## Cu2MnGeS4 (Pmn21), neutral H interstitial, 32-atom cell, from the pure elements
DFT-PBEsol results
formation energy: 0.53 eV